DFT results

When RhCl3 adsorbed on Si-terminated MnP-type RhSi(011) (axes b < a < c) precovered with 3.8 N(CH3)2 per nm² (1.58 nm² cell) is calculated with rev-vdW-DF2 (remark: the layer rearranges into a higher form than its reference, and a lower one may exist; an adsorbed state may be short-lived; it may split as it lands), the shortest adsorbate-to-substrate Rh–Si bond distance is 2.30 angstrom, the minimum Rh-Rh bond length between adsorbate and surface is 2.75 angstrom, the shortest adsorbate-to-substrate Cl–Rh bond distance is 2.54 angstrom, the shortest adsorbate-to-substrate Cl–Si bond distance is 2.31 angstrom and the longest Rh-Cl bond length in the adsorbate is 2.44 angstrom.